First-principles data

When Ag3SnTe3 (R-3, No. 148) is calculated with DFT (r2SCAN), the energy of formation is -0.12 eV/atom.